Simulation summary

Sr3Mg2CdZn3Sb6 (P3m1); r2SCAN with the gap of HSE06, with independent particles; film extinction coefficient at 365 nm: 2.43; film refractive index at 365 nm: 4.08
orthorhombic Bi2SnS4 (No. 62); r2SCAN with the gap of HSE06, with independent particles; film extinction coefficient at 365 nm: 2.16; film refractive index at 365 nm: 4.17
WReO4 (P21212); r2SCAN+U with the gap of HSE06, with independent particles; film extinction coefficient at 365 nm: 1.57; film refractive index at 365 nm: 3.08
tetragonal Sc2MgIr2Sb2 (No. 122); r2SCAN with the gap of HSE06, with independent particles; film extinction coefficient at 365 nm: 2.15; film refractive index at 365 nm: 3.67
WPtGa4 (F222); r2SCAN with the gap of HSE06, with independent particles; film extinction coefficient at 365 nm: 2.75; film refractive index at 365 nm: 3.84
tetragonal HfTa3Ge4As3Se (No. 99); r2SCAN, with independent particles; film extinction coefficient at 365 nm: 2.53; film refractive index at 365 nm: 3.87
Nb8Mo6O7 (P4/mmm); r2SCAN, with independent particles; film extinction coefficient at 365 nm: 2.66; film refractive index at 365 nm: 2.86
tetragonal TaW2GeSi5 (No. 129); r2SCAN, with independent particles; film extinction coefficient at 365 nm: 2.48; film refractive index at 365 nm: 4.06
monoclinic Hf4CN2 (No. 12); r2SCAN, with independent particles; film extinction coefficient at 365 nm: 1.87; film refractive index at 365 nm: 2.51
NaLaAl4Si4 (C2/m); r2SCAN, with independent particles; film extinction coefficient at 365 nm: 2.89; film refractive index at 365 nm: 3.26
tetragonal Ga4Bi3Sb (No. 121); r2SCAN+rVV10, with independent particles; film extinction coefficient at 365 nm: 2.76; film refractive index at 365 nm: 3.99
monoclinic BaSb2 (No. 11); r2SCAN, with independent particles; film extinction coefficient at 365 nm: 2.42; film refractive index at 365 nm: 2.74
W5Mo4Re3C12 (P-6); r2SCAN, with independent particles; film extinction coefficient at 365 nm: 2.61; film refractive index at 365 nm: 3.98
cubic VIrGe (No. 216); r2SCAN with the gap of HSE06, with independent particles; film extinction coefficient at 365 nm: 2.19; film refractive index at 365 nm: 2.70
rhombohedral Bi2Se2S (No. 166); r2SCAN with the gap of HSE06, with independent particles; film extinction coefficient at 365 nm: 3.64; film refractive index at 365 nm: 4.55
schiavinatoite (NbBO4); r2SCAN with the gap of HSE06, with independent particles; film extinction coefficient at 365 nm: 0.00; film refractive index at 365 nm: 2.41